At the HISS level, a (110) slab of Ag2 W5 (space group C2/m) (t_film = 8.7 Å) shows a work function Φ of 4.65 eV.
At the r²SCAN level, Al1 Au3 Sr2 (space group Pmm2) shows a theoretical electronic band gap of 0.00 eV.
At the GGA-PBEsol level, a Mg dopant on a Ti site (MgTi) (next to 1 C) in C1 Ga1 Ti3 (space group C2/m) (1/18 substitution) shows a substitution energy of 1.18 eV.
At the GGA-PBEsol level, the (001) surface of Nb5GaSn2 (space group C2/c) (11.5 Å film) shows a work function Φ of 4.14 eV.
According to PET-OMat-S (machine-learned potential), Mo1 Ni1 Pd1 Pt1 (space group P4mm) has a volume per atom of 14.3 A^3/atom.
At the PET-MAD-S 1.6 (machine-learned potential) level, a Sb dopant on a Si site (SbSi) in Si2 Y1 (space group P6/mmm) (1/24 substitution) shows a substitution energy of 0.99 eV.
At the r2SCAN+SOC level, Ca1 Cu1 Ga2 Pd1 (space group I-4m2) shows a near-Fermi-level density of states (DOS, window half-width ≈ 0.2 eV) of 0.425 states/eV per atom.
At the r²SCAN level, a (11-20) slab of Al1 N1 Zr6 (space group R-3) (t_film = 12.6 Å) shows a near-Fermi-level density of states (DOS, window half-width ≈ 0.2 eV) of 0.969 states/eV per atom.
At the r²SCAN level, a neutral Mg-on-Pd antisite (site 3 of 4) in Mg2FePd9 (space group P4/mmm) (48-atom cell) shows an average outward movement of the atoms coordinating the defect site of 0.011 Å and a largest host-atom relaxation distance of 0.121 Å.
At the HSE level, Ag3 O4 Sb1 (space group P4122) shows an electron effective mass of 0.35 m_0.
At the PET-MAD-S 1.6 (machine-learned potential) level, In3 Sc1 Zr3 (space group P63/m) (remark: without LO-TO splitting) shows a maximum zone-center phonon frequency (no LO-TO splitting) of 189 cm-1.
At the r2SCAN+D3(BJ) level, a 2D slab of Pt1 Se8 Sn2 Ta1 (space group Pm) (1L nanosheet) shows a near-Fermi-level density of states (DOS, window half-width ≈ 0.2 eV) of 0.251 states/eV per atom.
At the GGA-PBEsol level, Ag3 P1 Te4 (space group Pmn21) shows a volume per atom of 29.2 A^3/atom.
At the SCAN+rVV10 level, a Ge dopant on an Al site (GeAl) (site 1 of 3) in Al3 As8 Ga2 In3 (space group Cm) (1/9 substitution) (remark: doubtful: it includes the strain energy of another functional's geometry) shows a substitution energy of 1.81 eV.
According to r2SCAN+D3(BJ)+SOC, N substituting for As in B4PAsSb2 (space group Pmm2) (1 in 8) (remark: doubtful: it includes the strain energy of another functional's geometry) has a substitution energy of 2.03 eV.
According to GGA-PBEsol, As4 In7 P3 (space group R3m) has a theoretical energy gap between occupied and unoccupied states of 0.000 eV.
At the r2SCAN+D3(BJ) level, a 2D slab of S4 Se2 Ti1 Zr2 (space group Cm) (2-layer-thick film) (remark: doubtful) shows a theoretical Eg^dir of 0.679 eV.
According to HSE, a (100) slab of Ag2 S1 (space group P212121) (t_film = 8.8 Å) has a theoretical electronic band gap of 2.24 eV. Measurements on bulk Ag2 S1 (P21/c) find a band gap of 1.14 eV.
According to HSE, a Pt dopant on a Cu site (PtCu) in Au2 Cu1 In2 Sn1 (space group P-4m2) (1/4 substitution) has a substitution energy of -0.29 eV.
At the r2SCAN+rVV10 level, a (100) slab of Cs1 Na1 Sb1 (space group I4/mmm) (t_film = 8.2 Å) shows a work function Φ of 2.74 eV.
At the GGA-PBEsol level, N4 V1 W3 (space group Imm2) shows a formation energy from the elements of -0.61 eV/atom.
At the AM05 level, ZrVCo4 (space group F-43m) (remark: doubtful) shows a near-Fermi-level density of states (DOS, window half-width ≈ 0.4 eV) of 1.680 states/eV per atom, a spin polarization near the Fermi level of -34.78 % and a max. atomic spin moment ms of 1.200 μ_B.
According to LDA, neutral antisite Ga on the Ag sublattice (GaAg) in Ag2 Ga1 In1 Te4 (space group I-42m) (relative to the pure elements, supercell of 32 atoms) (remark: doubtful: it includes the strain energy of another functional's geometry) has a defect formation energy of 0.41 eV.
According to r²SCAN, Hf4 Pd1 Sb1 Ti2 (space group Pm) has a polycrystalline shear wave velocity of 2.304 km s⁻¹ and a θD^el of 285.2 K.